Compound & System & Theory & Remark & Stable defect charge at EF − EV = 0, with EV that of GaN [e] & Most stable defect charge when the Fermi energy is at the bottom of the GaN conduction band [e] \\
\hline
Fe on Ga's site with added H near the interface of SiO2 on the polar faces of GaN & 3.2 Å from the SiO₂/Ga-face GaN(0001) interface (interface 1), on the GaN side & TASK & one site in one model; shallow levels aren't counted; its depth differs with its charge & 1 & -1 \\